ScInNb2O8 in P2, +3% shear strain between [001] and [010] by DFT (PBEsol) → mean distance to the closest neighbouring atom 1.944 Å, shortest center-to-vertex distance in the Sc coordination polyhedron 2.050 Å, longest Sc bond length in the first coordination shell 2.239 Å
GeMoS$_2$Se$_2$ in Cm, no. 8, using the SnMoS$_2$Se$_2$ cell parameters by rev-vdW-DF2 → mean distance to the closest neighbouring atom 2.484 Å, average of the 6 shortest interatomic distances from the Ge site 2.737 Å
Y$_3$Se$_4$, 2D form by DFT (PBE) → mean distance to the closest neighbouring atom 2.823 Å, out-of-plane distance between the outermost atoms 9.898 Å, a-axis lattice constant 4.113 Å, average of the 6 shortest interatomic distances from the Y site 2.896 Å
Ti$_2$SnMoS$_8$ in C2/m, no. 12, applied [010]–[100] shear of +1.8% by DFT (PBEsol) → mean distance to the closest neighbouring atom 2.415 Å, shortest center-to-vertex distance in the S coordination polyhedron 2.395 Å, longest S bond length in the first coordination shell 2.619 Å